r2SCAN meta-GGA run on Cu at the Σ5 CSL twist boundary on the (001) plane of fcc Al, 1.25 solutes per nm² of boundary (remark: this method missed its lab check) finished: segregation energy at the most favorable segregation site, referenced to the lowest-energy bulk Al site (negative means segregation is favorable) = -0.28 eV
r2SCAN meta-GGA run on Ge dangling bond with three Ge back-bonds in the near-interface region of Ge(001) covered by GeO2, 0.9 Å into the Ge from interface 1, total charge 0, reaction: among the atoms of Ge• + NH3, a step that breaks Ge-Ge and N-H and forms Ge-H and Ge-N (remark: one path at one site in one model; a more direct path may be much lower; may include a change elsewhere in the stack; more than one step, with one saddle converged; not checked against measurements) finished: energy of the transition state with respect to the neutral dangling bond plus free NH3 = 1.84 eV
RPBE run on a single W adatom on two layers of pseudomorphic Ag on W(110) (remark: the same calculation in r2SCAN+rVV10 missed its lab check on metal adatoms; a lower site may have been missed; the adatom is metastable, as it's lower once it enters or rearranges the surface; the added element's arrangement is assumed) finished: adsorption energy relative to the free atom (negative = bound) = -2.138 eV
r2SCAN ΔSCF run on o-phase Hf0.5Zr0.5O2 with W(001) top and bottom electrodes and 6.0 added O per nm², Zr atom (bonded to 6 O at 2.03 to 2.25 Å and 1 F at 2.09 Å; bonded to the added F; 3.2 Å into the orthorhombic Hf0.5Zr0.5O2 from the electrode's outer plane that the polarization points towards) at interstitial F (2.5 Å into the orthorhombic Hf0.5Zr0.5O2 from the electrode's outer plane that the polarization points towards) in a stack (remark: atoms' shifts narrowly missed their lab check; one small model of the interface; the stack has a lower, rebuilt form; includes a wider rearrangement of the stack; without the defect, a final state screened by an electron from the metal, up to 1 eV under the poorly screened one; a final state screened by an electron from the metal, up to 1 eV under the poorly screened one) finished: ΔEB(Zr 3d) relative to the same atom in the defect-free system = 0.17 eV
rev-vdW-DF2 run on subsurface H_i in Ru(10-11), 1.5 H/nm², most stable site at depth ≤ 2.15 Å (remark: this method missed its lab check on pure metals) finished: H solution energy relative to half a gas-phase H2 molecule (negative if exothermic) = 0.47 eV, energy referenced to hydrogen adsorbed on the surface = 1.09 eV
LAK on r2SCAN geometries run on Ga-Zn-O in the amorphous phase (Ga:Zn at. ratio 1:2), O atom (bonded to 3 Ga; 3.01 Å from the defect) at an O vacancy (charge +2; the missing O was bonded to 2 Ga and 2 Zn; nearest metals Zn at 2.1 Å, Ga at 2.5 Å, Ga at 2.6 Å, Ga at 2.6 Å and Zn at 2.7 Å) (remark: such values missed their lab check; a learned potential made the glass) finished: ¹⁷O quadrupolar coupling constant C_Q = -4.93 MHz
r2SCAN meta-GGA run on amorphous oxide with a metal composition of In:Ga:Zn = 1:1:2, nearest metal to an H on metal at an O vacancy holding two H (charge 0) (remark: such values missed their lab check, which had only other elements; a learned potential made the glass; some sites include a lasting rearrangement of the glass) finished: average magnitude of C_Q = e²qQ/h for ¹¹⁵In over 7 sites where the species is In = 336 MHz, ¹¹⁵In nuclear quadrupole coupling constant C_Q (absolute value, minimum over 7 indium sites) = 193 MHz, unsigned quadrupolar coupling C_Q of the ¹¹⁵In nucleus, greatest value among 7 sites where the species is In = 506 MHz, standard deviation (1σ) of the magnitude of the ¹¹⁵In quadrupolar coupling constant C_Q over 7 In sites = 111 MHz
r2SCAN-D4/SMD//B3LYP-D4 run on aqueous substitution reaction between H3PO4 and Ta(O)(OH)2(NHTa(O)(OH)2) yielding Ta(O)(OH)2(OP(O)(OH)2) and Ta(O)(OH)2(NH2), in pure water, 1 M undissociated molecules, continuum solvation only (remark: checked against only a few measurements) finished: Gibbs free energy of reaction at 25 °C = -50.8 kJ/mol
RPBE//rev-vdW-DF2 run on Ni(CH2CHCH2) adsorbed on Ni-terminated δ-Ni2Si(100) (axes b < a < c) precovered with 8.6 SiCl per nm², A = 1.05 nm² (remark: the same calculation in rev-vdW-DF2 missed its lab check on clean surfaces; the layer rearranges into a lower form than its reference) finished: ΔEf (vs. Ni(s), CH4(g), H2(g)) = 4.49 eV
r2SCAN meta-GGA run on cubic molybdenum (Mo) (space group Im-3m, no. 229), interstitial hydrogen atom paired with a substitutional phosphorus atom on the molybdenum site, 108-site supercell, pair separation 3.63 Å, 1 common host neighbor, H coordinated by 4 Mo finished: relaxation volume change ΔV_rel on pairing = 0.0 Å3, greatest distance moved by a host atom = 0.08 Å, QTAIM atomic charge q(H) = -0.52 e, nearest H–Mo separation = 1.82 Å, QTAIM atomic charge q(P) = -1.01 e, nearest P–Mo separation = 2.70 Å
ωB97M-V//ωB97X-D3(BJ) run on the gas-phase protolysis Pt(MeCp)(CH3)3 + CH3C(O)OH → Pt(CH3C(O)O)(MeCp)(CH3)2 + CH4 (remark: this method missed its lab check on activation energies) finished: ΔH‡(298 K) relative to separated reactants on the singlet surface = 121.6 kJ/mol
r2SCAN+rVV10 run on amorphous SiO2 with one OH group to six Si (modelled as Si36O75H6), reaction Si-OH + H2S → Si-SH + H2O of one molecule with one Si-OH bond, at one 1.61 Å bond picked for a low transition state, with the attacked Si bonded to 4 O, and the leaving O to 1 H and 1 Si at an angle of 119° to the bond (remark: not checked against measurements; the glass is a bond-switching model) finished: initial-state energy (molecule next to the bond) referenced to the free gas and the bare glass = -0.47 eV
RPBE run on Sn_Ir at the Σ5 (310)[001] STGB of CsCl-type IrAl, area per solute atom of 0.85 nm² (remark: not checked against measurements) finished: E_seg at the most stable segregation site, relative to a substitutional site in bulk IrAl (negative if bound) = -2.62 eV
HSE06 hybrid DFT run on α-aluminum(III) oxide, tantalum dopant on an aluminum site (Ta_Al), charge 0, spin 1, about C3 symmetry, nucleus: O with 4 Al at 1.86 to 2.00 Å, 3.22 Å from the atom with the most spin, mean of 3 alike finished: ¹⁷O hyperfine coupling (Axx + Ayy + Azz)/3 = -1.24 MHz, axial component of the ¹⁷O hyperfine tensor, (A∥ − A_iso)/2 = -0.54 MHz, oxygen-17 quadrupole coupling constant (QCC) = 2.32 MHz, EFG asymmetry parameter η = 0.46, spin-up minus spin-down electron count in the atom's Voronoi cell = 0.011 electrons, local p-channel spin population (PAW-sphere projection) = 0.003 electrons
r2SCAN meta-GGA run on amorphous phase of InGaZnO4 (270 K/ps quench), O atom (bonded to 2 In, 1 Ga and 1 Zn; to 2 In and 1 Ga without the defect; 3.02 Å from the defect) at an O vacancy with one H 3.6 Å away (charge -1; as H on metal; the missing O was bonded to 2 In and 1 Ga; the metals nearest to the vacant site are Zn at 1.5 Å, In at 1.9 Å, Zn at 2.1 Å, Zn at 2.6 Å and Ga at 3.0 Å) (remark: not checked against measurements; a learned potential made the glass; metals trap two of the electrons, and in HSE06 such forms are almost never as stable as charge +1; includes a lasting rearrangement of the glass; without the cell's charged background, about 0.2 eV higher per unit of positive charge; with the core hole its sign may differ) finished: O 1s binding energy shift without final-state effects, relative to the O average in the defect-free film = 0.03 eV, initial-state O 1s core-level binding energy shift relative to the same atom in the defect-free structure = 0.29 eV
RPBE//rev-vdW-DF2 run on Al(CH2CHCH2)Cl2(ads) → AlCl2(ads) + CH2CHCH2(ads) on Ni2Al3(10-11) with Al termination (remark: this method puts whole depositions too far uphill) finished: reaction energy E_rxn, non-interacting separate adsorbates = -0.48 eV